Rb3Tl3As2 (space group Cmcm) was studied in r2SCAN+rVV10, where its first-neighbor distance r(Tl–As) equals 2.85 angstrom, its first-neighbor distance r(Rb–As) equals 3.54 angstrom and its first-neighbor distance r(Rb–Tl) equals 3.58 angstrom. RaThSb2 (space group R-3m) was studied in r2SCAN+rVV10, where its first-neighbor distance r(Th–Sb) equals 3.21 angstrom and its first-neighbor distance r(Ra–Sb) equals 3.60 angstrom. Within r²SCAN, HgZn2O3 (space group Fdd2) is found to have a first-neighbor distance r(Zn–O) of 1.95 angstrom and a first-neighbor distance r(Hg–O) of 2.24 angstrom. Within r2SCAN+U+rVV10, KCu2TcCl8 (space group P-1) is found to have a first-neighbor distance r(Cu–Cl) of 2.22 angstrom, a first-neighbor distance r(Tc–Cl) of 2.33 angstrom and a first-neighbor distance r(K–Cl) of 3.08 angstrom.